| formula | space group | system | functional | remark | result |
|---|---|---|---|---|---|
| Mg2RhGa | P63/mmc | neutral Rh-on-Mg antisite, 32-atom cell | HSEsol | - | N(E) within ~0.4 eV of E<sub>F</sub> 0.375 states/eV per atom |
| Co2 Hf1 Si2 | I4/mmm | copper substitutional on silicon, 1 out of 10 | r²SCAN+rVV10 | - | N(E) within ~0.4 eV of E<sub>F</sub> 0.486 states/eV per atom |
| ZnSnCSe | I212121 | As substituting for Se, 25% As | PBEsol | - | N(E) within ~0.4 eV of E<sub>F</sub> 0.236 states/eV per atom |
| cubic Ti<sub>2</sub>C | - | - | mBEEF | - | N(E) within ~0.4 eV of E<sub>F</sub> 0.494 states/eV per atom |
| Ca2 In8 Pd1 | P4/mmm | titanium substitutional on calcium, doped with 25% titanium | PBEsol | - | N(E) within ~0.4 eV of E<sub>F</sub> 0.430 states/eV per atom |
| MnPt4PdAs | P4/mmm | Re substituting for Mn, 1 in 4 | r2SCAN | - | N(E) within ~0.4 eV of E<sub>F</sub> 0.377 states/eV per atom; DOS spin polarization near E<sub>F</sub> 29.33 %; total magnetization of the cell 16.55 Bohr magnetons; maximum local spin moment 4.356 Bohr magnetons |
| Au3 Mg2 Y3 Zn1 | Cm | neutral gold vacancy defect (next to 2 Mg, 6 Y and 1 Zn), 27 atoms per supercell | r2SCAN | - | N(E) within ~0.4 eV of E<sub>F</sub> 0.677 states/eV per atom |
| As2 Pd4 Sc1 | P4<sub>2</sub>/mnm | - | r²SCAN+SOC | - | N(E) within ~0.4 eV of E<sub>F</sub> 0.555 states/eV per atom |
| Ni1 Rh2 Ti1 | P4/mmm | neutral nickel on the titanium site, 32 atoms per supercell | HISS | - | N(E) within ~0.4 eV of E<sub>F</sub> 0.356 states/eV per atom; DOS spin polarization near E<sub>F</sub> -17.37 %; total magnetization of the cell 11.87 Bohr magnetons; maximum local spin moment 1.235 Bohr magnetons |
| Al8 La1 Mg3 | P3 | - | HISS | - | N(E) within ~0.4 eV of E<sub>F</sub> 0.331 states/eV per atom |
| As4 Ca2 Mn3 Ni1 | P-4m2 | - | PBEsol | doubtful | N(E) within ~0.4 eV of E<sub>F</sub> 0.864 states/eV per atom |
| La1 Ru3 Ta2 | P4/mmm | neutral lanthanum vacancy defect, 24 atoms per supercell | HSE06 | - | N(E) within ~0.4 eV of E<sub>F</sub> 0.459 states/eV per atom |
| Nb2 S8 Sn1 Zr1 | P3m1 | - | HSE06+D3(BJ) | - | N(E) within ~0.4 eV of E<sub>F</sub> 0.289 states/eV per atom |
| Ta<sub>4</sub>AlC<sub>3</sub> MAX phase | - | fluorine substitutional on carbon (site 2 of 2), doped with 16.7% fluorine | r2SCAN | - | N(E) within ~0.4 eV of E<sub>F</sub> 0.406 states/eV per atom |
| Bi1 La14 Mg1 | P4/mmm | neutral magnesium on the lanthanum site (site 5 of 5), 32 atoms per supercell | r2SCAN | doubtful: the cells may differ in a second way, such as a distortion that only some of them made, so their differences needn't come from the stated change | N(E) within ~0.4 eV of E<sub>F</sub> 1.290 states/eV per atom |
| Nb1 S1 | P3m1 | zirconium substitutional on niobium, 1 out of 18 | MS1 | - | N(E) within ~0.4 eV of E<sub>F</sub> 0.589 states/eV per atom |